Computed values

According to r2SCAN+rVV10, the ligand transfer F* + Htfac → tfac* + HF (tfac = trifluoroacetylacetonate), which hands tfac to a top Zn atom (originally bonded to 4 F and 1 O) on fluorinated (10-10) facet of wurtzite-phase ZnO carrying 11.9 F per square nanometre (periodic surface cell, 1.34 nm² in area) (remark: the surface is metastable, as it has a lower form) has a Bader charge of the reacting F atom at the transition state of -0.76 e and a Bader charge of the reacting H atom at the transition state of 0.68 e.
According to r2SCAN+rVV10, the ligand transfer F* + AlCl(CH3)2 → CH3* + AlFCl(CH3), which hands CH3 to a top Al atom (originally bonded to 6 F; already with 1 CH3 in place of as many F) on sixfold-coordinated site on the α-AlF$_{3}$ (01-12) surface (periodic surface cell, 1.92 nm² in area) has a Bader charge of the reacting F atom at the transition state of -0.91 e and a Bader charge of the reacting C atom at the transition state of -0.70 e.